DFT results

Calculations on a sheet of InBiSb4Se6Te3 with DFT-PBEsol yield an energy of mixing from Bi2Sb4Se6Te3 and In2Sb4Se6Te3 as such sheets of 2.130 meV/atom.